Computed values

Formula, Space group, Case, Method, Remark, Result
strontium gallium tantalate, I4/m, holmium on the strontium site, r²SCAN with HSE06 band edges, further charges may be stable, number of unpaired non-4f electrons (q = +1) 0.00; number of unpaired non-4f electrons (q = 0) 1
SnTiO4, Cm, "aluminum on the tin site, at (0.68, 0, 0.15), Wyckoff 2a", HSE06, further charges may be stable, (1+/1-) thermodynamic transition level above the valence band edge 0.53 eV; (1+/1-) thermodynamic transition level below the conduction band edge 3.14 eV
In3YS6, P21/m, "nitrogen on the sulfur site, at (0.96, 0.25, 0.1) on a 2e lattice site", r²SCAN with HSE06 band edges, -, (3+/2+) thermodynamic transition level above the valence band edge 0.15 eV; (3+/2+) thermodynamic transition level below the conduction band edge 1.83 eV; (2+/1+) thermodynamic transition level above the valence band edge 0.60 eV; (2+/1+) thermodynamic transition level below the conduction band edge 1.37 eV; (1+/1-) thermodynamic transition level above the valence band edge 1.01 eV; (1+/1-) thermodynamic transition level below the conduction band edge 0.97 eV
Nb2MoO8, P1, Mo vacancy, HSE06, -, (2+/1+) thermodynamic transition level above the valence band edge 0.10 eV; (2+/1+) thermodynamic transition level below the conduction band edge 3.20 eV; (1-/2-) thermodynamic transition level above the valence band edge 1.65 eV; (1-/2-) thermodynamic transition level below the conduction band edge 1.65 eV; (2-/6-) thermodynamic transition level above the valence band edge 2.69 eV; (2-/6-) thermodynamic transition level below the conduction band edge 0.61 eV
Sr2ZnSbP, P21/m, C on P's site, HSE06, -, (0/1-) thermodynamic transition level above the valence band edge 0.38 eV; (0/1-) thermodynamic transition level below the conduction band edge 0.61 eV
cubic yttria, Ia-3, "calcium on the yttrium site, lattice site 8a (0 0 0), growth environment most favourable for its incorporation", r²SCAN with HSE06 band edges, further charges may be stable, formation energy at the VBM for charge state +1 1.81 eV; formation energy at the VBM for charge state 0 1.66 eV; formation energy at the VBM for charge state -1 2.66 eV
Ga2SbP, I-42d, "(101) surface, ending in Sb over Ga, from the bulk band edges", HSE06, -, electron affinity 3.10 eV
rutile tin dioxide, P42/mnm, gallium–aluminum defect pair (Ga_Sn–Al_Sn), HSE06, the host may rearrange around Al_Sn–Ga_Sn(+1); a lower state of Al_Sn–Ga_Sn(+1) may be missing; the host may rearrange around Al_Sn–Ga_Sn(0), metastable (1+/0) thermodynamic transition level above the valence band edge 1.06 eV; metastable (1+/0) thermodynamic transition level below the conduction band edge 1.78 eV
Sr6CaHf(BO3)6, R-3, "Li on Ca's site, in the growth that favours it most", r²SCAN with HSE06 band edges, further charges may be stable, formation energy at the VBM for charge state +2 1.94 eV; formation energy at the VBM for charge state +1 1.69 eV; formation energy at the VBM for charge state 0 2.64 eV; formation energy at the VBM for charge state -1 3.46 eV
InCu2BSe4, I-4, "silicon on the boron site, growth conditions most conducive to defect formation", r²SCAN with HSE06 band edges, -, formation energy at the VBM for charge state +1 -0.12 eV; formation energy at the VBM for charge state 0 1.59 eV; formation energy at the VBM for charge state -1 3.40 eV
GaPt2Zr2Sb, I-42d, "germanium on the antimony site, growth conditions most conducive to defect formation", r²SCAN with HSE06 band edges, -, defect formation energy at mid-gap 0.01 eV
SrCaCu(PO4)2, P-1, "(010) surface, ending in O (out of SrO) over PO (out of CaPO2), O, CaO (out of CaPO2), O, Sr (out of SrO) and Cu, from the bulk band edges", r²SCAN, -, IP 8.84 eV
NaKS, Pnma, "magnesium on the sodium site, growth conditions most conducive to defect formation", r²SCAN with HSE06 band edges, -, formation energy at the VBM for charge state +1 -2.33 eV; formation energy at the VBM for charge state 0 1.21 eV
(10-11) Ag2CuPt3 surface, P-3m1, "terminated by a half layer of Pt, with Ag, Pt and Cu beneath", r²SCAN, -, isotropic surface stress f (tensile positive) 2.1 N/m
indium(III) selenide, Cc, "selenium-on-indium antisite, at (0.03, 0.26, 0.5), Wyckoff 4a", HSE06, -, (3+/1+) thermodynamic transition level above the valence band edge 0.34 eV; (3+/1+) thermodynamic transition level below the conduction band edge 1.15 eV; (1+/0) thermodynamic transition level above the valence band edge 0.38 eV; (1+/0) thermodynamic transition level below the conduction band edge 1.10 eV; (0/1-) thermodynamic transition level above the valence band edge 0.50 eV; (0/1-) thermodynamic transition level below the conduction band edge 0.98 eV
δ-SnAu, -, single silver impurity atom, r²SCAN, it replaces Sn, dissolution energy at saturation 0.17 eV; solute-induced volume change -7.4 Å³ per solute atom
(110) Sn2CdBeAs4 surface, I-42m, "terminated by a half layer of As, with 2 Sn beneath, from the bulk band edges", r²SCAN+rVV10, -, electron affinity 4.51 eV
Ba3Te2O9, P63/mmc, arsenic on the tellurium site, HSE06, -, (0/1-) thermodynamic transition level above the valence band edge 1.09 eV; (0/1-) thermodynamic transition level below the conduction band edge 3.40 eV
Ca4Bi0.467P1.533O, I4/mmm, randomly mixed alloy, HSE06, -, "energy gap Eg from the VBM to the CB valley at k ≈ (0, 0, 0.48) 1.96 eV"
Mn5Si0.75Ge2.25, P63/mcm, randomly mixed alloy, r²SCAN, -, average sphere-integrated spin moment magnitude per Mn atom 3.08 μ_B; average sphere-integrated spin moment magnitude per Ge atom 0.17 μ_B; average sphere-integrated spin moment magnitude per Si atom 0.19 μ_B
Ba2InIrO6, C2/m, "(001) surface, ending in half a plane of In over O, from the bulk band edges", HSE06, -, IP 5.36 eV
(210) ullmannite-type IrSbSe surface, -, "Sb-terminated, with Ir beneath", r²SCAN, -, work function Φ 4.83 eV
LiBS2O8, Pc, "(021) surface, ending in 2 O (out of 3 O) over half a plane of O and O, from the bulk band edges", r²SCAN, -, IP 9.38 eV
AgBO2, Cc, "Si on B's site, in equilibrium with the phases into which the crystal would decompose", r²SCAN with HSE06 band edges, -, defect formation energy at mid-gap 3.32 eV